[r2SCAN meta-GGA] interstitial hydrogen in amorphous indium gallium zinc oxide (In:Ga:Zn = 3:2:1), -1 charge state, hydroxyl O coordinated to Ga (2.02 Å), Zn (2.19 Å) and In (2.34 Å), H 2.28 Å from its second-nearest O (remark: a learned potential made the glass; this method's wavenumbers just missed their lab check): ν_O-H (harmonic) = 3624 cm⁻¹, O–H bond distance = 0.973 Å, Bader net charge on hydrogen = 0.60 e
[PBE0-D3(BJ)//ωB97X-D3(BJ)] gas-phase ligand-exchange intermediate (reactants RhF6 + AlCl3, products RhClF5 + AlCl2F), quartet, whose only reacting bonds are the old Rh-F and the new Al-F (remark: not checked against measurements): enthalpy relative to the separated reactants at 298 K = -179.0 kJ mol⁻¹
[harmonic transition-state theory on optB88-vdW//rev-vdW-DF2] formation of MoONCl2* and Cl* from MoONCl3* on the Mo/N-terminated β-Mo2N(001) slab (remark: the same calculation in rev-vdW-DF2 missed its lab check on barriers): log10 of the rate constant of the forward reaction in s⁻¹ at 200 °C = 10.0, log10 of the rate constant of the forward reaction in s⁻¹ at 300 °C = 10.5, log10 of the rate constant of the forward reaction in s⁻¹ at 400 °C = 10.9, log10(k_rev/s⁻¹) at 300 °C, per site at unit coverages = -2.3
[r2SCAN+rVV10] short-circuited Mo(110)/Pca2_1-Hf0.5Zr0.5O2(001)/Mo(110) heterostructure, 8 cation planes thick, ordered alloy, bcc Mo strained to fit the film, abrupt single-domain model, polarization counted from cubic fluorite, polarized from bottom to top, with one O vacancy between cation planes 2 and 3 from the bottom, on a site that is fourfold in the bulk, one per 79 Å², neutral cell, planes counted from the interface that the polarization points away from (remark: not checked against measurements): N(E_F) in cation plane 1 = 0.099 per eV per cation, N(E_F) in cation plane 2 = 0.066 per eV per cation, N(E_F) in cation plane 3 = 0.054 per eV per cation, N(E_F) in cation plane 4 = 0.0023 per eV per cation, N(E_F) in cation plane 5 = 0.00021 per eV per cation, N(E_F) in cation plane 6 = 0.00069 per eV per cation